Simulation summary

SiO2 (amorphous) with 2.1 × 10¹⁴ OSiMe3/cm² and 2.1 × 10¹⁴ OH/cm², etch step (*O)3Si(OSi(CH3)3) + HF(g) + HF(g) → (*O)2SiF(OSi(CH3)3) + *OH + HF(g) (HF breaking the Si-O back bond, with a second HF as the proton's relay), at the silicon atom originally bound to oxygen at 1.60, 1.60, 1.66 and 1.66 Å, with the 1.66 Å bond being cleaved, 1.45 nm² slab model
functional: r2SCAN+rVV10
remark: one patch of a glass that a learned potential made; one site of one small amorphous model; the reference surface relaxed to a lower form; charges from the smooth valence density
Bader charge QB (reacting Si, TS): 3.25 e
Bader charge QB (reacting O, TS): -1.57 e